Calculated properties

We ran PET-OMat-S (machine-learned potential) on tetragonal N$_{3}$Nb$_{4}$ (+0.75% axial strain in the [110] direction) and found that its V/N is 12.2 Å³ per atom.

When XeC2O4F2 [C2/m] is calculated with r2SCAN+D3(BJ), the V/N is 16.2 Å³ per atom.